Calculated properties

monoclinic AuLiP2 (#8); PBEsol; calculated band gap: 0.00 eV
monoclinic PtS4Se2Sn2 (#12); rVV10 (remark: doubtful: the gap is so narrow that the bands may be crossed or inverted); calculated min. direct gap: 0.749 eV
orthorhombic Ag2CdGeS2Te2 (#42); PBEsol; mean atomic volume: 26.4 A^3/atom
tetragonal AlMoPt6 (#123); PBEsol; calculated band gap: 0.00 eV
tetragonal BPt2 (#140), on the lattice of Co2B; r²SCAN+rVV10; DOS within ~0.4 eV of EF: 0.296 states/eV per atom
cubic Hg3PbTe4 (#215); LDA; calculated band gap: 0.00 eV
trigonal O5TeTi3 (#157); r²SCAN+D3(BJ); mean atomic volume: 16.5 A^3/atom
cubic CoPt3 (#221), -1.5% biaxial strain in the (001) plane; r2SCAN; calculated band gap: 0.00 eV